Simulation summary

Compound	Symmetry	Functional	Result
SrMoO4	C2/m	r2SCAN shifted to the HSE06 gap	threshold energy for direct absorption of 1 per micrometer 5.87 eV; calculated optical absorption onset relative to E_g 0.23 eV; threshold energy for direct absorption of 10 per micrometer 5.99 eV; optical absorption coefficient for vertical transitions at a wavelength of 589 nm 0.00 per μm; maximum theoretical PV efficiency for a 0.5-micrometer-thick absorber (direct absorption only) 0.0 %
monoclinic PdBiSb	No. 11	r2SCAN+rVV10	orbital-resolved DOS at E_F for Pd 4d (eV⁻¹ per Pd atom) 0.24; orbital-resolved DOS at E_F for Bi 6s (eV⁻¹ per Bi atom) 0.033; orbital-resolved DOS at E_F for Bi 6p (eV⁻¹ per Bi atom) 0.41; orbital-resolved DOS at E_F for Sb 5s (eV⁻¹ per Sb atom) 0.081; orbital-resolved DOS at E_F for Sb 5p (eV⁻¹ per Sb atom) 0.49